| formula | space group | system | functional | result |
|---|---|---|---|---|
| Ir2FeB | #194 | - | r2SCAN | atomic volume 12.1 Å3/atom |
| WTa2O7 | #13 | - | r2SCAN+rVV10 | net magnetization 0.00 μB/atom |
| GeMoO5 | #85 | spin polarisation off | r2SCAN+rVV10 | crystal density 4.81 g cm⁻³; cohesive energy 5.36 eV per atom |
| Bi4O5S | #9 | - | r2SCAN+rVV10 | crystal density 9.11 g cm⁻³; decomposition energy (negative if stable) 20 meV per atom; cohesive energy 3.96 eV per atom |
| Fe5O8 | #14 | - | r2SCAN+U | shear modulus G 83 GPa; Young's modulus of elasticity 217 GPa |
| AuPtAgO2 | #10 | - | r2SCAN | ΔHf -0.21 eV per atom |
| Be4SiN4 | #8 | - | r2SCAN | calculated band gap Eg 4.29 eV |
| BiY2SrSe6 | #193 | - | r2SCAN | atomic volume 32.5 Å3/atom |
| Mn2HfMg | #1 | - | r2SCAN | ΔHf -0.10 eV per atom |
| LuNdCa2Li2F12 | #143 | (01-12)-oriented surface | r2SCAN | specific surface energy 0.72 J/m^2 |
| Rh3Fe2Si | #12 | - | r2SCAN | shear modulus G 91 GPa; Young's modulus of elasticity 240 GPa |
| Al3Co4Fe | #123 | - | r2SCAN | spin-spiral stabilization energy relative to the most stable collinear configuration 0.0 meV per magnetic atom; deviation from collinearity of the nearest mutually rotated spins in the spin spiral 0.00 °; spin-spiral rotation angle per unit length 0 ° per nm |